| Formula | Symmetry | Case | Functional | Result |
|---|---|---|---|---|
| MgGa<sub>2</sub>SnN<sub>4</sub> | #121 | - | AMSET without the carriers' screening of phonons (r²SCAN's bands fitted to HSE06's, with spin-orbit coupling) | fraction of electron scattering due to polar phonons in the pure crystal at 900 K 96 %; n-type power factor anisotropy at 900 K (AMSET, best-axis peak over worst-axis value at the same doping) 1.0; maximum n-type power factor along the best axis at 900 K (AMSET) 5.4 μW/(cm K²); electrical conductivity at an electron concentration of 10¹⁹ cm⁻³ and 900 K (AMSET) 95 S/cm; AMSET-calculated mobility at 900 K for an electron concentration of 10¹⁹ cm⁻³ 60 cm2/V·s |
| Sc<sub>2</sub>WO<sub>6</sub> | #136 | - | AMSET without the carriers' screening of phonons (r²SCAN's bands fitted to HSE06's, with spin-orbit coupling) | fraction of electron scattering due to polar phonons in the pure crystal at 900 K 99 %; n-type power factor anisotropy at 900 K (AMSET, best-axis peak over worst-axis value at the same doping) 2.1; maximum n-type power factor along the best axis at 900 K (AMSET) 3.3 μW/(cm K²); electrical conductivity at an electron concentration of 10¹⁹ cm⁻³ and 900 K (AMSET) 1 S/cm; AMSET-calculated mobility at 900 K for an electron concentration of 10¹⁹ cm⁻³ 1 cm2/V·s |
| Al<sub>4</sub>Bi<sub>3</sub>As | #215 | temperature: 900, bands: hse06, carriers: electrons, doping: 19 | AMSET without the carriers' screening of phonons (r²SCAN's bands fitted to HSE06's, without spin-orbit coupling) | fraction of electron scattering due to polar phonons in the pure crystal at 900 K 86 %; polar optical phonon scattering rate of electrons in the pure crystal at 900 K 13.1 per ps; electrical conductivity at an electron concentration of 10¹⁹ cm⁻³ and 900 K (AMSET) 1004 S/cm; n-type Seebeck coefficient S (10¹⁹ cm⁻³, 900 K, AMSET) -124 μV K⁻¹ |
| tetragonal GaBe2AgTe4 | I-42m | - | AMSET without the carriers' screening of phonons (r²SCAN's bands fitted to HSE06's, with spin-orbit coupling) | fraction of electron scattering due to polar phonons in the pure crystal at 900 K 97 %; n-type power factor anisotropy at 900 K (AMSET, best-axis peak over worst-axis value at the same doping) 1.2; maximum n-type power factor along the best axis at 900 K (AMSET) 10.9 μW/(cm K²); electrical conductivity at an electron concentration of 10¹⁹ cm⁻³ and 900 K (AMSET) 71 S/cm; AMSET-calculated mobility at 900 K for an electron concentration of 10¹⁹ cm⁻³ 44 cm2/V·s |
| Mg<sub>2</sub>In<sub>2</sub>Se<sub>5</sub> | #164 | - | AMSET without the carriers' screening of phonons (r²SCAN's bands fitted to HSE06's, with spin-orbit coupling) | fraction of electron scattering due to polar phonons in the pure crystal at 900 K 97 %; n-type power factor anisotropy at 900 K (AMSET, best-axis peak over worst-axis value at the same doping) 3.4; maximum n-type power factor along the best axis at 900 K (AMSET) 3.7 μW/(cm K²); electrical conductivity at an electron concentration of 10¹⁹ cm⁻³ and 900 K (AMSET) 63 S/cm; AMSET-calculated mobility at 900 K for an electron concentration of 10¹⁹ cm⁻³ 39 cm2/V·s |
| Ba<sub>3</sub>Mo<sub>2</sub>O<sub>9</sub> | #167 | - | AMSET without the carriers' screening of phonons (r²SCAN's bands fitted to HSE06's, with spin-orbit coupling) | fraction of electron scattering due to polar phonons in the pure crystal at 900 K 98 %; n-type power factor anisotropy at 900 K (AMSET, best-axis peak over worst-axis value at the same doping) 1.8; maximum n-type power factor along the best axis at 900 K (AMSET) 0.7 μW/(cm K²); electrical conductivity at an electron concentration of 10¹⁹ cm⁻³ and 900 K (AMSET) 0.00 S/cm; AMSET-calculated mobility at 900 K for an electron concentration of 10¹⁹ cm⁻³ 0.0 cm2/V·s |
| BaZn(CO<sub>3</sub>)F<sub>2</sub> | #176 | - | AMSET without the carriers' screening of phonons (r²SCAN's bands fitted to HSE06's, with spin-orbit coupling) | fraction of electron scattering due to polar phonons in the pure crystal at 900 K 99 %; n-type power factor anisotropy at 900 K (AMSET, best-axis peak over worst-axis value at the same doping) 1.3; maximum n-type power factor along the best axis at 900 K (AMSET) 1.4 μW/(cm K²); electrical conductivity at an electron concentration of 10¹⁹ cm⁻³ and 900 K (AMSET) 5 S/cm; AMSET-calculated mobility at 900 K for an electron concentration of 10¹⁹ cm⁻³ 3 cm2/V·s |
| K<sub>2</sub>SnSe<sub>3</sub> | #2 | - | AMSET without the carriers' screening of phonons (r²SCAN's bands fitted to HSE06's, with spin-orbit coupling) | fraction of electron scattering due to polar phonons in the pure crystal at 900 K 99 %; n-type power factor anisotropy at 900 K (AMSET, best-axis peak over worst-axis value at the same doping) 2.6; maximum n-type power factor along the best axis at 900 K (AMSET) 2.4 μW/(cm K²); electrical conductivity at an electron concentration of 10¹⁹ cm⁻³ and 900 K (AMSET) 4 S/cm; AMSET-calculated mobility at 900 K for an electron concentration of 10¹⁹ cm⁻³ 3 cm2/V·s |
| BaV<sub>2</sub>O<sub>6</sub> | #60 | - | AMSET without the carriers' screening of phonons (r²SCAN's bands fitted to HSE06's, with spin-orbit coupling) | fraction of electron scattering due to polar phonons in the pure crystal at 900 K 98 %; n-type power factor anisotropy at 900 K (AMSET, best-axis peak over worst-axis value at the same doping) 21.1; maximum n-type power factor along the best axis at 900 K (AMSET) 3.6 μW/(cm K²); electrical conductivity at an electron concentration of 10¹⁹ cm⁻³ and 900 K (AMSET) 1 S/cm; AMSET-calculated mobility at 900 K for an electron concentration of 10¹⁹ cm⁻³ 1 cm2/V·s |
| In<sub>2</sub>AlP<sub>3</sub> | #119 | - | AMSET without the carriers' screening of phonons (r²SCAN's bands fitted to HSE06's, with spin-orbit coupling) | fraction of electron scattering due to polar phonons in the pure crystal at 900 K 92 %; n-type power factor anisotropy at 900 K (AMSET, best-axis peak over worst-axis value at the same doping) 2.3; maximum n-type power factor along the best axis at 900 K (AMSET) 52.3 μW/(cm K²); electrical conductivity at an electron concentration of 10¹⁹ cm⁻³ and 900 K (AMSET) 107 S/cm; AMSET-calculated mobility at 900 K for an electron concentration of 10¹⁹ cm⁻³ 67 cm2/V·s |
| Zn2PN3 | Cmc21 | - | AMSET without the carriers' screening of phonons (r²SCAN's bands fitted to HSE06's, with spin-orbit coupling) | fraction of electron scattering due to polar phonons in the pure crystal at 900 K 96 %; n-type power factor anisotropy at 900 K (AMSET, best-axis peak over worst-axis value at the same doping) 1.2; maximum n-type power factor along the best axis at 900 K (AMSET) 4.2 μW/(cm K²); electrical conductivity at an electron concentration of 10¹⁹ cm⁻³ and 900 K (AMSET) 31 S/cm; AMSET-calculated mobility at 900 K for an electron concentration of 10¹⁹ cm⁻³ 19 cm2/V·s |
| Y<sub>7</sub>Cu<sub>3</sub>Te<sub>12</sub> | #1 | - | AMSET without the carriers' screening of phonons (r²SCAN's bands fitted to HSE06's, with spin-orbit coupling) | fraction of electron scattering due to polar phonons in the pure crystal at 900 K 96 %; n-type power factor anisotropy at 900 K (AMSET, best-axis peak over worst-axis value at the same doping) 8.5; maximum n-type power factor along the best axis at 900 K (AMSET) 21.0 μW/(cm K²); electrical conductivity at an electron concentration of 10¹⁹ cm⁻³ and 900 K (AMSET) 24 S/cm; AMSET-calculated mobility at 900 K for an electron concentration of 10¹⁹ cm⁻³ 15 cm2/V·s |